Simulation summary

Task: estimate the ωB97M-V/SMD//B3LYP-D4 result for the aqueous cleavage of the Ti-N bond of Ti(OH)3-NHTi(OH)3 (a cluster model of the oxidised surface of a nitride of Ti) by two HF (3 more waters included explicitly, 1 mol dm⁻³ etchant with its components already associated, metal first takes up the new ligand) (remark: this method missed its lab check; includes the metal's uptake of water; the metal may hold too few waters; forms with a further bridge, which can be much lower, were left out).
Answer: electronic energy of the product complex relative to the isolated reactants -256.3 kJ mol⁻¹

Q: What does HSE06 give for a vacancy–Al defect pair (V_O–Al_Sc) in cubic scandium oxide (Ia-3) (lowest-energy configuration for each charge state) (remark: the supercell may bias an open shell's anisotropy; not checked against measurements)?
A: The lowest (most negative or least positive) strain derivative of the formation energy among defect orientations, (001) biaxial tension, charge state +1, Fermi level at the valence band maximum is 64 meV/%, the upper bound over defect orientations of the formation energy change per unit tensile biaxial strain in the (001) plane, charge +1, Fermi level at VBM is 113 meV/%, the rate of change of the formation energy with uniaxial-stress tensile strain along [110], q = +1, Fermi energy at the valence band edge, lowest value over orientations is 17 meV/% and the formation energy change per unit tensile strain under [110] uniaxial stress, highest value over orientations, q = +1, EF at the valence band maximum is 66 meV/%.

Task: estimate the rev-vdW-DF2//r2SCAN+rVV10 result for the etch step Br2(g) → Br (on a further Ge and a further Ge) + Br (on a further H), with the surface's Ge-Ge and Ge-H parted, which frees HBr (the first reaction of Br2 near the Ge-Ge back bond of (*Ge)(*GeH)2GeH) on Ge(110), with one H on each top Ge atom (1.36 nm² cell) (remark: not checked against measurements).
Answer: E_ads of the reactant (negative if bound) -0.43 eV and ΔE (separated reactants → product) -0.58 eV

Q: What does transition-state theory on RPBE with PBEsol's prefactor give for one adsorbed Ni atom on an Zr(0001) substrate (remark: the same calculation in r2SCAN+rVV10 missed its lab check on barriers; the adatom is metastable, as it's lower once it enters or rearranges the surface; the program warned about an electronic state; the slab's magnetism may be an artefact)?
A: The site-to-site jump frequency per path along the easiest direction at 25 °C is 1.9e+09 s⁻¹, the site-to-site jump frequency per path along the easiest direction at 100 °C is 8.6e+09 s⁻¹, the site-to-site jump frequency per path along the easiest direction at 250 °C is 4.9e+10 s⁻¹ and the site-to-site jump frequency per path along the easiest direction at 400 °C is 1.3e+11 s⁻¹.